Computed values

Crystal  Case  Theory  Remark  Result
In-Zn-O in the amorphous phase (In:Zn at. ratio 5:1)  In atom (bonded to 5 O; 3.79 Å from the defect) at an O vacancy holding one H (charge -1; as H on metal; the missing O was bonded to 4 In; nearest metals In at 2.0 Å, In at 2.2 Å, In at 2.3 Å, In at 2.4 Å and Zn at 3.3 Å)  r²SCAN  such values missed their lab check, which had only other elements; a learned potential made the glass; it may ionize in a larger cell; metals trap two of the electrons, and in HSE06 such forms are almost never as stable as charge +1  C_Q(¹¹⁵In) -116 MHz; electric field gradient asymmetry parameter 0.10
In-Ga-O in the amorphous phase (In:Ga at. ratio 1:1)  In atom (bonded to 6 O; 3.40 Å from the defect) at interstitial H (charge -1; as H on metal; nearest metals Ga at 1.8 Å, In at 2.1 Å, In at 2.3 Å, In at 3.0 Å and Ga at 3.3 Å)  HSE06 on r2SCAN geometries  such values missed their lab check, which had only other elements; a learned potential made the glass; usually not the lowest form at this charge  C_Q(¹¹⁵In) 303 MHz
In-Ga-O in the amorphous phase (In:Ga at. ratio 3:1)  In atom (bonded to 5 O; 3.82 Å from the defect) at interstitial H (charge -1; as H on metal; nearest metals Ga at 1.7 Å, In at 2.3 Å, Ga at 2.9 Å, Ga at 3.2 Å and In at 3.3 Å)  r²SCAN  such values missed their lab check, which had only other elements; a learned potential made the glass; usually not the lowest form at this charge; the sign means little, as η is near 1  C_Q(¹¹⁵In) 278 MHz; electric field gradient asymmetry parameter 0.99
amorphous In-Ga-Zn oxide (In:Ga:Zn = 3:2:1)  In atom (with a share of the trapped electrons; neighbours O at 2.10, 2.20, 2.27, 2.40 and 2.53 Å; nearest metal In at 3.00 Å; 1.9 Å from the defect) at an O vacancy (charge 0; the missing O was bonded to 3 In and 1 Ga; nearest metals In at 1.9 Å, In at 2.1 Å, In at 2.4 Å, Ga at 2.4 Å and Ga at 3.7 Å)  HSE06 on r2SCAN geometries  such values missed their lab check, which had only other elements; a learned potential made the glass; it may ionize in a larger cell; the sign means little, as η is near 1  C_Q(¹¹⁵In) 345 MHz; electric field gradient asymmetry parameter 0.91
amorphous In-Ga-Zn-O (In:Ga:Zn = 2:3:1)  In atom (bonded to 5 O; to 6 O without the defect; 2.81 Å from the defect) at an O vacancy holding one H (charge -1; as H on metal; the missing O was bonded to 1 In, 2 Ga and 1 Zn; nearest metals Ga at 1.6 Å, Ga at 1.8 Å, Zn at 2.5 Å, In at 2.8 Å and Ga at 3.3 Å)  LAK on r2SCAN geometries  such values missed their lab check, which had only other elements; a learned potential made the glass; metals trap two of the electrons, and in HSE06 such forms are almost never as stable as charge +1  C_Q(¹¹⁵In) 229 MHz
In-Zn-O in the amorphous phase (In:Zn at. ratio 1:1)  In atom (bonded to 6 O at 2.07 to 2.62 Å), pristine structure from quench run 7  LAK on r2SCAN geometries  such values missed their lab check, which had only other elements; a learned potential made the glass  C_Q(¹¹⁵In) 280 MHz
amorphous In-Zn oxide (In:Zn = 2:1)  In atom (bonded to 5 O; 3.55 Å from the defect) at an O vacancy holding one H (charge -1; as H on metal; the missing O was bonded to 3 In; nearest metals In at 1.8 Å, In at 2.1 Å, In at 2.7 Å, In at 3.5 Å and In at 3.6 Å)  LAK on r2SCAN geometries  such values missed their lab check, which had only other elements; a learned potential made the glass; it may ionize in a larger cell; metals trap two of the electrons, and in HSE06 such forms are almost never as stable as charge +1  C_Q(¹¹⁵In) -161 MHz
amorphous In-Ga-Zn-O (In:Ga:Zn = 3:1:1)  In atom (bonded to 5 O; 2.06 Å from the defect) at an O vacancy (charge +2; the missing O was bonded to 1 In, 1 Ga and 1 Zn; nearest metals In at 2.1 Å, Ga at 2.1 Å, Zn at 2.4 Å, In at 3.2 Å and Ga at 3.3 Å)  r²SCAN  such values missed their lab check, which had only other elements; a learned potential made the glass  C_Q(¹¹⁵In) 136 MHz; electric field gradient asymmetry parameter 0.49
amorphous In-Ga-Zn-O (In:Ga:Zn = 4:2:3)  In atom (bonded to 5 O; 3.20 Å from the defect) at an O vacancy with one H 3.7 Å away (charge -1; as H on metal; the missing O was bonded to 1 In, 1 Ga and 2 Zn; the metals nearest to the vacant site are Zn at 1.6 Å, In at 2.0 Å, In at 2.2 Å, Zn at 2.3 Å and Ga at 3.0 Å)  HSE06 on r2SCAN geometries  such values missed their lab check, which had only other elements; a learned potential made the glass; it may ionize in a larger cell; metals trap two of the electrons, and in HSE06 such forms are almost never as stable as charge +1  C_Q(¹¹⁵In) 163 MHz
In-Zn-O in the amorphous phase (In:Zn at. ratio 1:2)  In atom (with a share of the trapped electrons; neighbours O at 2.16, 2.18, 2.27 and 2.38 Å; nearest metal Zn at 2.67 Å; 1.72 Å from the defect) at an O vacancy with one H 2.6 Å away (charge -1; as H on metal; the missing O was bonded to 2 In and 1 Zn; the metals nearest to the vacant site are Zn at 1.7 Å, In at 1.7 Å, In at 1.9 Å, In at 3.2 Å and Zn at 3.7 Å)  r²SCAN  such values missed their lab check, which had only other elements; a learned potential made the glass; metals trap two of the electrons, and in HSE06 such forms are almost never as stable as charge +1  C_Q(¹¹⁵In) -211 MHz; electric field gradient asymmetry parameter 0.17
a-In$_2$O$_3$  In atom (bonded to 5 O at 2.02 to 2.32 Å), pristine structure from quench run 5  r2SCAN with semicore states  such values missed their lab check, which had only other elements; a learned potential made the glass  C_Q(¹¹⁵In) -337 MHz
In-Ga-O in the amorphous phase (In:Ga at. ratio 1:2)  In atom (bonded to 5 O; 3.93 Å from the defect) at an O vacancy (charge +2; the missing O was bonded to 1 In and 2 Ga; nearest metals Ga at 2.1 Å, In at 2.1 Å, Ga at 2.2 Å, Ga at 2.6 Å and Ga at 3.4 Å)  r²SCAN  such values missed their lab check, which had only other elements; a learned potential made the glass  C_Q(¹¹⁵In) -232 MHz; electric field gradient asymmetry parameter 0.62
amorphous In-Ga-Zn-O (In:Ga:Zn = 1:3:6)  In atom (bonded to 5 O; 2.91 Å from the defect) at interstitial H (charge +1; as a hydroxyl; nearest metals Zn at 2.3 Å, Zn at 2.4 Å, Zn at 2.8 Å, Zn at 2.9 Å and In at 2.9 Å)  LAK on r2SCAN geometries  such values missed their lab check, which had only other elements; a learned potential made the glass  C_Q(¹¹⁵In) 115 MHz
low-density amorphous structure of InGaZnO$_4$ at 5.24 grams per cubic centimetre  In atom (bonded to 5 O; to 4 O without the defect; 3.56 Å from the defect) at interstitial H (charge +1; as a hydroxyl; nearest metals Ga at 2.4 Å, Ga at 2.6 Å, In at 2.8 Å, In at 3.1 Å and Zn at 3.3 Å)  r²SCAN  such values missed their lab check, which had only other elements; a learned potential made the glass; includes a lasting rearrangement of the glass  C_Q(¹¹⁵In) 373 MHz; electric field gradient asymmetry parameter 0.67
amorphous In-Ga-Zn-O (In:Ga:Zn = 2:1:1)  In atom (bonded to 6 O at 2.12 to 2.34 Å), pristine structure from quench run 8  r2SCAN with semicore states  such values missed their lab check, which had only other elements; a learned potential made the glass  C_Q(¹¹⁵In) 220 MHz
amorphous In-Ga-Zn-O (In:Ga:Zn = 1:2:1)  In atom (bonded to 6 O; 3.86 Å from the defect) at an O vacancy (charge 0; the missing O was bonded to 1 In and 2 Zn; nearest metals Zn at 1.6 Å, In at 1.6 Å, Zn at 1.9 Å, Ga at 3.4 Å and Ga at 3.6 Å)  LAK on r2SCAN geometries  such values missed their lab check, which had only other elements; a learned potential made the glass  C_Q(¹¹⁵In) -70 MHz